| compound | symmetry | system | method | volume [Å³/atom] |
|---|---|---|---|---|
| Sr2CaTi3O9 | Cmmm | -1% uniaxial strain along [010] | DFT (LDA) | 11.3 |